Simulation summary

DFT (r2SCAN) predicts that an O atom (neighbours Ga at 1.95 Å (which has 5 O), Zn at 2.06 Å (4 O), In at 2.12 Å (5 O), In at 2.29 Å (5 O); 1.58 Å from the defect) at an O vacancy (charge +2; the missing O was bonded to 1 In, 1 Ga and 2 Zn; nearest metals Ga at 2.0 Å, Zn at 2.1 Å, Zn at 2.2 Å, In at 2.4 Å and Ga at 3.5 Å) in amorphous form of InGaZnO₄ (remark: such values missed their lab check; a learned potential made the glass) has a C_Q (e²qQ/h) of ¹⁷O of -2.91 MHz and an electric field gradient asymmetry parameter of 0.61.